DFT results

Q: What does HSE06+SOC give for the junction between ZnS1−xTex (x = 0.625) and HgxMg1−xS (x = 0.375) (substrate: Hg0.375Mg0.625S(001))?
A: The band offset CBM(Hg0.375Mg0.625S) − CBM(ZnS0.375Te0.625) is -0.891 eV, the band offset VBM(ZnS0.375Te0.625) − VBM(Hg0.375Mg0.625S) is 1.39 eV, the calculated bandgap of ZnS0.375Te0.625 is 1.88 eV and the calculated bandgap of Hg0.375Mg0.625S is 2.39 eV.

Task: estimate the HSE06+SOC result for the junction between CdS1−xSex (x = 0.1875) and CdxMg1−xS (x = 0.75) (substrate: InP(001)).
Answer: band offset CBM(Cd0.75Mg0.25S) − CBM(CdS0.8125Se0.1875) 0.330 eV, band offset VBM(CdS0.8125Se0.1875) − VBM(Cd0.75Mg0.25S) 0.302 eV, calculated bandgap of CdS0.8125Se0.1875 1.90 eV and calculated bandgap of Cd0.75Mg0.25S 2.54 eV

Task: estimate the HSE06+SOC result for the junction between AlxGa1−xAs (x = 0.875) and GaAs (substrate: GaAs(001)).
Answer: band offset CBM(GaAs) − CBM(Al0.875Ga0.125As) -0.152 eV, band offset VBM(Al0.875Ga0.125As) − VBM(GaAs) -0.509 eV, calculated bandgap of Al0.875Ga0.125As 1.96 eV and calculated bandgap of GaAs 1.30 eV

Q: What does HSE06+SOC give for the junction between In0.125Al0.0625Ga0.8125As and In0.125Al0.3125Ga0.5625As0.75P0.25 (substrate: GaAs(001))?
A: The band offset CBM(In0.125Al0.3125Ga0.5625As0.75P0.25) − CBM(In0.125Al0.0625Ga0.8125As) is 0.372 eV, the band offset VBM(In0.125Al0.0625Ga0.8125As) − VBM(In0.125Al0.3125Ga0.5625As0.75P0.25) is 0.277 eV, the calculated bandgap of In0.125Al0.0625Ga0.8125As is 1.19 eV and the calculated bandgap of In0.125Al0.3125Ga0.5625As0.75P0.25 is 1.84 eV.

Task: estimate the HSE06+SOC result for the junction between Ge and Si0.25Ge0.6875Sn0.0625 (substrate: Ge(001)).
Answer: band offset CBM(Si0.25Ge0.6875Sn0.0625) − CBM(Ge) 0.0253 eV, band offset VBM(Ge) − VBM(Si0.25Ge0.6875Sn0.0625) 0.0898 eV, calculated bandgap of Ge 0.716 eV and calculated bandgap of Si0.25Ge0.6875Sn0.0625 0.831 eV

Task: estimate the HSE06+SOC result for InAs0.5P0.5/In0.0625Al0.3125Ga0.625As on InP(001).
Answer: band offset CBM(In0.0625Al0.3125Ga0.625As) − CBM(InAs0.5P0.5) 0.385 eV, band offset VBM(InAs0.5P0.5) − VBM(In0.0625Al0.3125Ga0.625As) -0.112 eV, calculated bandgap of InAs0.5P0.5 0.834 eV and calculated bandgap of In0.0625Al0.3125Ga0.625As 1.11 eV

Task: estimate the a dielectric-dependent hybrid+SOC result for the junction between SrSnxTi1−xO3 (x = 0.25) and YxBi1−xGaO3 (x = 0.5) (substrate: SrTiO3(001)) (remark: this method failed a lab check: barrier for electrons).
Answer: band offset CBM(Y0.5Bi0.5GaO3) − CBM(SrSn0.25Ti0.75O3) 1.35 eV

Q: What does a dielectric-dependent hybrid+SOC give for the junction between β-AlInxGa1−xO3 (x = 0.5) and β-(AlxGa1−x)2O3 (x = 0.375) (substrate: β-Al0.5Ga1.5O3(001))?
A: The band offset CBM(β-Al0.75Ga1.25O3) − CBM(β-AlIn0.5Ga0.5O3) is 0.533 eV, the calculated bandgap of β-AlIn0.5Ga0.5O3 is 5.14 eV and the calculated bandgap of β-Al0.75Ga1.25O3 is 5.87 eV.

Task: estimate the HSE06+SOC result for the junction between Zn0.25Mg0.75S0.4375Te0.5625 and Hg0.125Zn0.875Se0.1875Te0.8125 (substrate: ZnTe(001)).
Answer: band offset CBM(Hg0.125Zn0.875Se0.1875Te0.8125) − CBM(Zn0.25Mg0.75S0.4375Te0.5625) -0.337 eV, band offset VBM(Zn0.25Mg0.75S0.4375Te0.5625) − VBM(Hg0.125Zn0.875Se0.1875Te0.8125) -0.717 eV, calculated bandgap of Zn0.25Mg0.75S0.4375Te0.5625 2.54 eV and calculated bandgap of Hg0.125Zn0.875Se0.1875Te0.8125 1.49 eV

Task: estimate the a dielectric-dependent hybrid+SOC result for the junction between β-Al0.25In0.5Ga1.25O3 and β-AlInxGa1−xO3 (x = 0.25) (substrate: β-Ga2O3(010)).
Answer: band offset CBM(β-AlIn0.25Ga0.75O3) − CBM(β-Al0.25In0.5Ga1.25O3) 0.963 eV, calculated bandgap of β-Al0.25In0.5Ga1.25O3 4.58 eV and calculated bandgap of β-AlIn0.25Ga0.75O3 5.73 eV

Q: What does HSE06+SOC give for the junction between In0.1875Al0.125Ga0.6875As and Al0.625Ga0.375As0.8125P0.1875 (substrate: GaAs(001))?
A: The band offset CBM(Al0.625Ga0.375As0.8125P0.1875) − CBM(In0.1875Al0.125Ga0.6875As) is 0.257 eV, the band offset VBM(In0.1875Al0.125Ga0.6875As) − VBM(Al0.625Ga0.375As0.8125P0.1875) is 0.436 eV, the calculated bandgap of In0.1875Al0.125Ga0.6875As is 1.23 eV and the calculated bandgap of Al0.625Ga0.375As0.8125P0.1875 is 1.92 eV.

Task: estimate the HSE06+SOC result for the junction between Si and Si1−xGex (x = 0.40625) (substrate: Si0.625Ge0.375(001)).
Answer: band offset CBM(Si0.59375Ge0.40625) − CBM(Si) 0.348 eV, band offset VBM(Si) − VBM(Si0.59375Ge0.40625) -0.239 eV, calculated bandgap of Si 0.875 eV and calculated bandgap of Si0.59375Ge0.40625 0.984 eV

Task: estimate the HSE06+SOC result for the junction between Si1−xGex (x = 0.90625) and Si (substrate: Si(001)).
Answer: band offset CBM(Si) − CBM(Si0.09375Ge0.90625) -0.343 eV, band offset VBM(Si0.09375Ge0.90625) − VBM(Si) 0.953 eV, calculated bandgap of Si0.09375Ge0.90625 0.513 eV and calculated bandgap of Si 1.12 eV

Q: What does HSE06+SOC give for the junction between GaSb and In0.875Al0.125As0.4375Sb0.5625 (substrate: GaSb(001))?
A: The band offset CBM(In0.875Al0.125As0.4375Sb0.5625) − CBM(GaSb) is -0.435 eV, the band offset VBM(GaSb) − VBM(In0.875Al0.125As0.4375Sb0.5625) is 0.102 eV, the calculated bandgap of GaSb is 0.589 eV and the calculated bandgap of In0.875Al0.125As0.4375Sb0.5625 is 0.256 eV.

Q: What does HSE06+SOC give for the junction between AlAs1−xSbx (x = 0.375) and Al0.75Ga0.25As0.9375Sb0.0625 (substrate: GaAs(001))?
A: The band offset CBM(Al0.75Ga0.25As0.9375Sb0.0625) − CBM(AlAs0.625Sb0.375) is 0.136 eV, the band offset VBM(AlAs0.625Sb0.375) − VBM(Al0.75Ga0.25As0.9375Sb0.0625) is 0.467 eV, the calculated bandgap of AlAs0.625Sb0.375 is 1.18 eV and the calculated bandgap of Al0.75Ga0.25As0.9375Sb0.0625 is 1.79 eV.

Task: estimate the HSE06+SOC result for the junction between In0.125Al0.1875Ga0.6875N and GaN (substrate: GaN(10−10)).
Answer: band offset CBM(GaN) − CBM(In0.125Al0.1875Ga0.6875N) 0.128 eV, calculated bandgap of In0.125Al0.1875Ga0.6875N 3.02 eV and calculated bandgap of GaN 3.22 eV

Q: What does HSE06+SOC give for the junction between Zn0.875Mg0.125S0.125Te0.875 and Cd0.8125Mg0.1875S0.1875Se0.8125 (substrate: InP(001))?
A: The band offset CBM(Cd0.8125Mg0.1875S0.1875Se0.8125) − CBM(Zn0.875Mg0.125S0.125Te0.875) is -1.15 eV, the band offset VBM(Zn0.875Mg0.125S0.125Te0.875) − VBM(Cd0.8125Mg0.1875S0.1875Se0.8125) is 0.988 eV, the calculated bandgap of Zn0.875Mg0.125S0.125Te0.875 is 1.97 eV and the calculated bandgap of Cd0.8125Mg0.1875S0.1875Se0.8125 is 1.81 eV.

In experiments on the interface of InP with GaAs, the conduction band offset is 0.43 eV (in size).
Task: estimate the HSE06+SOC result for the junction between GaAs and InP (substrate: In0.6875Al0.3125P(110)).
Answer: band offset CBM(InP) − CBM(GaAs) 0.107 eV, band offset VBM(GaAs) − VBM(InP) 0.349 eV, calculated bandgap of GaAs 0.973 eV and calculated bandgap of InP 1.43 eV

Q: What does a dielectric-dependent hybrid+SOC give for PbHfO3/Sr0.5Pb0.5HfO3 on PbHfO3(001) (remark: this method failed a lab check: barrier for electrons)?
A: The band offset CBM(Sr0.5Pb0.5HfO3) − CBM(PbHfO3) is 0.841 eV.

Task: estimate the a dielectric-dependent hybrid+SOC result for β-Al0.75In0.25GaO3/β-Al1.5In0.25Ga0.25O3 on β-Ga2O3(001).
Answer: band offset CBM(β-Al1.5In0.25Ga0.25O3) − CBM(β-Al0.75In0.25GaO3) 0.424 eV, calculated bandgap of β-Al0.75In0.25GaO3 5.50 eV and calculated bandgap of β-Al1.5In0.25Ga0.25O3 6.21 eV

Q: What does HSE06+SOC give for Zn0.6875Cd0.3125Se/Zn0.0625Mg0.9375Se on Zn0.75Cd0.25Se(001)?
A: The band offset CBM(Zn0.0625Mg0.9375Se) − CBM(Zn0.6875Cd0.3125Se) is 0.680 eV, the band offset VBM(Zn0.6875Cd0.3125Se) − VBM(Zn0.0625Mg0.9375Se) is 0.818 eV, the calculated bandgap of Zn0.6875Cd0.3125Se is 1.91 eV and the calculated bandgap of Zn0.0625Mg0.9375Se is 3.41 eV.

Task: estimate the HSE06+SOC result for the junction between HgxZn1−xSe (x = 0.625) and CdS1−xSex (x = 0.4375) (substrate: GaSb(001)).
Answer: band offset CBM(CdS0.5625Se0.4375) − CBM(Hg0.625Zn0.375Se) 0.668 eV, band offset VBM(Hg0.625Zn0.375Se) − VBM(CdS0.5625Se0.4375) 0.547 eV, calculated bandgap of Hg0.625Zn0.375Se 0.419 eV and calculated bandgap of CdS0.5625Se0.4375 1.63 eV

Task: estimate the HSE06+SOC result for the junction between AlAs1−xSbx (x = 0.25) and AlAs (substrate: AlAs0.75Sb0.25(001)).
Answer: band offset CBM(AlAs) − CBM(AlAs0.75Sb0.25) -0.113 eV, band offset VBM(AlAs0.75Sb0.25) − VBM(AlAs) 0.286 eV, calculated bandgap of AlAs0.75Sb0.25 1.62 eV and calculated bandgap of AlAs 1.79 eV

Task: estimate the a dielectric-dependent hybrid+SOC result for the junction between β-(InxGa1−x)2O3 (x = 0.125) and β-Al1.25In0.5Ga0.25O3 (substrate: β-Ga2O3(010)).
Answer: band offset CBM(β-Al1.25In0.5Ga0.25O3) − CBM(β-In0.25Ga1.75O3) 0.631 eV, calculated bandgap of β-In0.25Ga1.75O3 4.85 eV and calculated bandgap of β-Al1.25In0.5Ga0.25O3 5.59 eV